DFT results

compound & space group & theory & calculated band gap [eV] & observed \\
\hline
ScSi & Pnma & DFT (PBEsol) & 0.00 & ScSi (Cmcm): band gap = 0 eV (metallic, no gap) \\